Computed values

When the reaction HOBr(g) → OH(g) + Br(g) is calculated with CCSD(T)//ωB97X-D3(BJ) (remark: not checked against measurements), the D_0 is 2.07 eV.
When the reaction SOF₂(g) → SOF(g) + F(g) is calculated with CCSD(T)//ωB97X-D3(BJ) (remark: not checked against measurements), the D_0 is 3.99 eV.